compound	symmetry	case	theory	remark	¹⁹F isotropic hfc constant [MHz]	anisotropic ¹⁹F hyperfine constant b (A∥ = a + 2b) [MHz]
hexagonal La2O3	P-3m1	F on O's site next to Sr on La's site, charge +1, spin 1/2, on the O site with 6 La at a mean 2.73 Å, about C1 symmetry, nucleus: F with 5 La at 2.79 to 2.83 Å, 1 Sr at 2.82 Å and 6 O at 3.05 to 3.18 Å, part of the defect, 3.98 Å from the atom with the most spin	PBEsol on HSE06 geometries	a lower, rearranged state exists; in a test radical the isotropic part was over 25% off the all-electron value	-0.46	0.70